DFT results

crystal & case & theory & remark & result \\
\hline
bare (001) surface of C54-TiSi$_2$ & surface Ti atom (bonded to 2 H and 8 Si, and to B of the adsorbate; level with the adsorbate-free surface's top heavy atom) beside intact adsorbed B2H6, surface coverage 0.64 nm⁻² & r2SCAN on r2SCAN+rVV10 geometries & the thin slab distorts; the surface is metastable, as it has a lower form; at best metastable, as a reacted form is lower & Bader effective charge of titanium in the ground state 1.25 e; atoms-in-molecules (AIM) charge on Ti with the core vacancy present and its charge counted 0.84 e \\
bare TiN(100) & surface Ti atom (bonded to 5 N, and to C of the adsorbate; 0.1 Å below the adsorbate-free surface's top heavy atom) beside reacted SiMe3Cl (split into C3H9Si (on N and Ti) and Cl (on Ti)), coverage 0.86 per nm² & r2SCAN on r2SCAN+rVV10 geometries & other products may be lower & Bader effective charge of titanium in the ground state 1.79 e; atoms-in-molecules (AIM) charge on Ti with the core vacancy present and its charge counted 1.42 e \\
bare anatase-phase TiO$_2$ (001) substrate & surface Ti atom (bonded to 5 O; 0.6 Å below the surface's top heavy atom; one of 9 alike) & r2SCAN on r2SCAN+rVV10 geometries & the real surface's full reconstruction is left out & Bader effective charge of titanium in the ground state 2.26 e \\